formula	case	functional	remark	transition level above valence band of 4H-SiC (0/-1) [eV]	transition level above valence band of 4H-SiC (0/-2) [eV]	transition level above valence band of 4H-SiC (-1/-2) [eV]
N atom on the Si site of a Si dangling bond backed by three C, near the interface of SiO₂ on 4H-SiC(112̄0)	interface 2, 0.8 Å inside the 4H-SiC	DFT (r2SCAN)	one site in one model; one charge is only metastable; the same calculation in HSE06 missed its lab check	2.72	2.80	2.88